[r2SCAN] Rb2SeF6 in Fm-3m: lowest zone-center optical phonon frequency (negative if imaginary) = 63.51 cm^-1
[PBEsol] Ag2Al2Se3Te in C2, -1% biaxial strain in the (001) plane (remark: doubtful): relative permittivity εr (electronic contribution, averaged over directions) = 7.881, directionally averaged long-wavelength refractive index = 2.807
[LDA] SbBiTeSe2 in Cm (remark: doubtful: the gap is so narrow that the bands may be inverted): electron effective mass m* = 0.12 m_e
[HSE06] ordered ScGa0.5Al0.5 in Fm-3m: lowest zone-center optical phonon frequency (negative if imaginary) = 184.5 cm^-1